Computed values

With r²SCAN+SOC, we obtain for tetragonal MgRh2Pt (P4/mmm, no. 123) a DOS within ~0.4 eV of E_F of 0.788 states/eV per atom.

With rev-vdW-DF2, we obtain for a Re atom occupying a Mo lattice site in tetragonal TaVMoRu (P4mm, no. 99) (1 out of 8) a DOS within ~0.4 eV of E_F of 0.639 states/eV per atom.

Calculations on the neutral C interstitial in hexagonal V5P3 (P63/mcm, no. 193) (32-atom supercell) with N12 yield a DOS within ~0.4 eV of E_F of 0.923 states/eV per atom.

Calculations on Se substituting for Al in NiAs-type AlP (P63/mmc) (1 in 18) with HSE06 yield a DOS within ~0.4 eV of E_F of 0.068 states/eV per atom.

With r2SCAN, we obtain for a Zr atom occupying a Sc lattice site (next to 1 Cu and 7 Pd) in trigonal Sc3Pd2Cu (P-3m1, no. 164) (1 out of 18) a DOS within ~0.4 eV of E_F of 0.691 states/eV per atom.

Calculations on triclinic TiSnSe4 (P-1, no. 2) with r²SCAN+D3(BJ) (remark: doubtful: the cell's symmetry or starting geometry may have kept it from a lower structure) yield a DOS within ~0.4 eV of E_F of 0.285 states/eV per atom.

With PBEsol, we obtain for a Cl atom occupying a C lattice site in triclinic Zr4CN3 (P-1, no. 2) (1 out of 4) a DOS within ~0.4 eV of E_F of 0.312 states/eV per atom.

Calculations on Y6In2O (Fm-3m) with HSE06 yield a DOS within ~0.4 eV of E_F of 0.754 states/eV per atom.

With r²SCAN+rVV10, we obtain for tetragonal TiVMoCo (P4mm, no. 99) a DOS within ~0.4 eV of E_F of 0.918 states/eV per atom.

With SCAN+rVV10, we obtain for orthorhombic SrAl (Cmcm, no. 63) a DOS within ~0.4 eV of E_F of 0.693 states/eV per atom.

With r2SCAN, we obtain for a Zn atom occupying a Cu lattice site in tetragonal ZrRh2Cu (P4/mmm, no. 123) (1 out of 8) (remark: doubtful) a DOS within ~0.4 eV of E_F of 0.717 states/eV per atom.

With LDA, we obtain for Au substituting for Al (site 2 of 2) in D022 VAl3 (I4/mmm) (1 in 27) a DOS within ~0.4 eV of E_F of 0.389 states/eV per atom.

Calculations on a neutral missing Al atom (2-fold site) in tetragonal FeAl5 (I4/mcm, no. 140) (24-atom supercell) with WC yield a DOS within ~0.4 eV of E_F of 0.616 states/eV per atom, a degree of spin polarisation around E_F of -14.20 %, a net μ_spin per cell of 1.956 Bohr magnetons and a largest local spin magnetic moment μ_spin of 0.699 Bohr magnetons.

With HSEsol, we obtain for Pd20Te7 (R-3) a DOS within ~0.4 eV of E_F of 0.314 states/eV per atom.

Calculations on Ti substituting for Nb (site 2 of 2) in NbIr (Pmma) (1 in 12) with OFR2 yield a DOS within ~0.4 eV of E_F of 0.860 states/eV per atom.

With r2SCAN, we obtain for a neutral missing Zn atom in orthorhombic Ag4Zn3 (Cmmm, no. 65) (28-atom supercell) a DOS within ~0.4 eV of E_F of 0.292 states/eV per atom.